We ran mBEEF on LaPdAl2Ge in C2 and found that its N(E) within ~0.4 eV of EF is 0.246 states/eV per atom.
We ran HSE on a neutral Sr vacancy (VSr) in SrMgAl₃ intermetallic in I4̄m2 (45 atoms per supercell) and found that its N(E) within ~0.4 eV of EF is 0.254 states/eV per atom.
We ran r²SCAN on an In-for-Sn substitution (InSn) (4-fold site) in LaAg₂Sn₂ intermetallic in P4/nmm (12.5% In doping) and found that its N(E) within ~0.4 eV of EF is 0.387 states/eV per atom.
When Ti5ZnGa2 in C2/m is calculated with r2SCAN+D3(BJ), the N(E) within ~0.4 eV of EF is 0.884 states/eV per atom.